First-principles data

- the gas-phase ligand exchange Sn(C2H5)Cl3 + Zn(C2H5)2 → Sn(C2H5)2Cl2 + Zn(C2H5)Cl: ωB97X-D3(BJ) newly formed Sn–C bond distance in product 1 2.12 Å, Mayer bond order between the newly bonded Sn and C atoms in the first product 1.02, Hirshfeld partial charge on the Sn atom of the first product 0.53 e, r(Zn–Cl) for the bond formed in the second product 2.11 Å, Mayer bond index for the Zn-Cl bond formed in the second product 1.02, Hirshfeld partial charge q(Zn) in the second product 0.50 e
- HfO2/SiO2 on strained Si0.75Ge0.25(001) with the in-plane lattice constant of Si, Hf atom (bonded to 6 O at 1.98 to 2.35 Å; 3.7 Å into the amorphous HfO2 from the SiO2/HfO2 interface nearest the channel's lower face) in a stack: PBEsol ΔSCF on HSE06 geometries (remark: atoms' shifts narrowly missed their lab check; one small model of the interface; the alloy is an ordered stand-in; a final state kept from drawing electrons into an empty level; the frozen core made Hf's shifts 21% too large in test molecules) Hf 4f binding energy shift relative to the average inside the amorphous HfO2 -0.22 eV, initial-state shift ΔEB of the Hf 4f level relative to its mean in the interior of the amorphous HfO2 -0.24 eV, final-state contribution to the Hf 4f core-level shift relative to the mean line inside the amorphous HfO2 0.02 eV
- a 6-atom Au cluster on α-cristobalite SiO2(101) with 2.4 OSiMe3 and 2.4 OH per nm², unreacted with the surface: GGA-PBEsol (remark: the same calculation in r2SCAN+rVV10 missed its lab check; may include a change of the surface itself; an atom lies within the surface; the flat form may be barely stable, or a saddle; the flat form isn't level) total energy difference, heaped or upright configuration minus flat-lying configuration -0.63 eV
- pristine RuAl(110), ordered monolayer of the sulfonic acid C8H18O3S (R-SO3H → RSO3* + ½ H2, R = octyl), molecules packed at 3.19 per nm², 2 to a cell: optB88-vdW on rev-vdW-DF2 geometries (remark: not checked against measurements; r2SCAN+rVV10's magnetism here may be an artefact) energy change per molecule on reaction of the gas with the uncoated surface (negative if energy is released) -2.50 eV